DFT results

1. Pd₃LaSi [P4mm]: DFT-LDA electronic DOS in a window of about ±0.2 eV centered on the Fermi energy 0.600 states/eV per atom
2. Ag₂KRbSe₂ [P-3m1]: DFT (PBEsol) atomic volume 27.7 Å³/atom